## RuO3(OH) on the (10-15) surface of ruthenium
r2SCAN+rVV10//rev-vdW-DF2 results
remark: the same calculation in rev-vdW-DF2 missed its lab check
formation energy (against Ru(s), H2O(g) and H2(g)): -0.79 eV